First-principles data

Task: estimate the transition-state theory on ωB97M-V//r²SCAN+rVV10 result for tricarbonyl(trimethylenemethane)ruthenium adsorbed on a full inhibitor layer of methanesulfonic acid (bound by MeSO3H + OH* → CH3SO3* + H2O; 0.7 per nm²) on methylated amorphous SiO2 with 2.8 Si-CH3/nm² and 1.4 OH/nm² (model of SiOCH) (1.45 nm² periodic slab model) (remark: not checked against measurements; one patch of a glass that a learned potential made; the slab may have a lower form; with estimated vibrations).
Answer: lg(k_des/s⁻¹), molecular desorption, T = 150 °C 12.6

Task: estimate the r²SCAN+rVV10 result for Pca2₁ HfO2 with 6.25% B on cation sites, compensated by vacancies on 1.56% of O sites (zero pressure, one Hf30B2O63 SQS) (remark: not checked against measurements).
Answer: Hill bulk modulus, B_H 208 GPa and shear modulus (Voigt–Reuss–Hill average) 102 GPa

Q: What does r²SCAN+rVV10 give for a surface Co atom (bonded to 9 Co, and to Cl of the adsorbate; 0.1 Å above the adsorbate-free surface's top heavy atom; one of 2 alike) beside intact adsorbed MoO2Cl2 on pristine Co(0001) (areal coverage of 1.19 per square nanometer) (remark: partly dissociated, with a bond stretched by over 18%; at best metastable, as a reacted form is lower)?
A: The lower end of the Co–Co bond-length range is 2.40 Å, the d_max(Co–Co) is 2.53 Å and the surface–adsorbate Co–Cl bond length is 2.39 Å.

Task: estimate the rev-vdW-DF2//r²SCAN+rVV10 result for the reaction N-H* + WF6 → N-WF5* + HF at a full inhibitor layer of acetylacetone (enol) (bound by Hacac + NH2* → C5H7O2* + NH3; 3.4 per nm²) on a-Si3N4 with an areal density of 4.3 per nm² for NH2 and 4.3 per nm² for NH (1.16 nm² periodic slab model) (remark: not checked against measurements; a structure isn't fully relaxed; from a constrained structure, not a true saddle; its edge-sharing tetrahedra may be unusually reactive; its electronic state is in doubt; one patch of a glass that a learned potential made; the slab has a lower form).
Answer: reaction barrier from the adsorbed state 3.82 eV

Q: What does optB88-vdW//rev-vdW-DF2 give for BC adsorbed on the Al-terminated Al3Ti(110) surface (remark: the same calculation in rev-vdW-DF2 missed its lab check)?
A: The formation energy relative to BH3(g), CH4(g) and H2(g) is 0.77 eV.

Q: What does r²SCAN+rVV10 give for an F atom (bonded to Mo, and to Ni of the surface) of intact adsorbed MoF6 on pristine (010) facet of Pnma NiSi (smallest lattice constant b) (areal coverage of 0.89 per square nanometer) (remark: the thin slab distorts; the surface is metastable, as it has a lower form; partly dissociated, with a bond stretched by over 18%; at best metastable, as a reacted form is lower)?
A: The bond distance R(F–Mo) is 1.95 Å, the F–Ni bond length to the surface is 2.13 Å and the perpendicular height above the outermost heavy atom of the adsorbate-free substrate is 1.9 Å.

Task: estimate the PBEsol ΔSCF on r²SCAN+rVV10 geometries result for a surface Ru atom (bonded to 9 Ru, and to N of the adsorbate; level with the adsorbate-free surface's top heavy atom; one of 2 alike) beside the adsorbed product of the step NMe2* → MeN=CH2* + H* (earlier: NMe2 is adsorbed alone) on bare Ru(0001) (coverage 0.99 per nm²) (remark: its lab check passed, but had no case like this; the product may have lower forms).
Answer: Fermi-referenced Ru 3d5/2 XPS binding energy calibrated to a single measured peak 279.84 eV and ΔBE(Ru 3d5/2) vs. the substrate peak -0.15 eV

Task: estimate the DD-PBE0 result for oxygen interstitial defect in amorphous In-Ga-Zn oxide of metal composition In:Ga:Zn = 3:1:2 (peroxo site, q = 0 geometry: d(O–Ga) = 1.89 Å, d(O–In) = 2.25 Å, d(O′–In) = 2.29 and 2.31 Å) (remark: a learned potential made the glass; not checked against measurements, and a related check on crystals missed; one site in one model).
Answer: trap depth E_c − E_t (0/2−) 1.08 eV and trap level E_t − E_v (0/2−) 1.85 eV

Q: What does ωB97M-V//ωB97X-D3(BJ) give for gaseous S(OiPr) (name: isopropoxosulfur) (remark: not checked against measurements)?
A: The IP_ad is 8.43 eV.

Q: What does LDA give for anatase-phase TiO2 (coherently strained (101) film, biaxial ε_∥ = -0.5%, C2/m symmetry) (remark: not checked against measurements)?
A: The energy of the strained cell relative to the stress-free cell is 1.5 meV per formula unit and the average in-plane normal stress (positive in tension) is -1.5 GPa.

Q: What does HSE06 give for a Be_Si center in Si (total magnetization (μB): 0 for q = 0, 1 for q = -1) (remark: the spin is unsure; depends on the cell's size)?
A: The trap level E_t − E_v (0/−) is 0.08 eV and the trap depth E_c − E_t (0/−) is 1.05 eV.
In the lab, Si (Fd-3m) shows a defect level above the valence band of 0.42 eV (for Be, acceptor).

Task: estimate the ωB97M-V//r²SCAN+rVV10 result for the reaction Ru(tmm)(CO)3 → Ru(tmm)(CO)2* + CO (Ru(tmm)(CO)3 = tricarbonyl(trimethylenemethane)ruthenium) on amorphous Al2O3 with 7.2 OH/nm² (1.11 nm² periodic slab model) (remark: not checked against measurements; one patch of a glass that a learned potential made; the slab has a lower form).
Answer: E(adsorbed products) − E(separated reactants) 0.03 eV, reaction energy from the separated reactants to the separated products 0.33 eV and E_des of the gaseous product 0.30 eV